First-principles data

With r2SCAN ΔSCF on r2SCAN+rVV10 geometries, we obtain for an O atom (bonded to C; 3.7 Å above the adsorbate-free surface's top heavy atom; one of 3 alike) of intact adsorbed Mo(CO)6 on (0001) face of wurtzite-structure ZnO after hydroxylation, carrying 5.6 OH bridges per nm² (surface concentration Γ = 0.92 nm⁻²) (remark: its lab check passed, but had no case like this; the slab has an unscreened polarization field; a bond of the surface opens) a final-state (screening) contribution to the O 1s binding energy shift from the substrate line of 0.72 eV.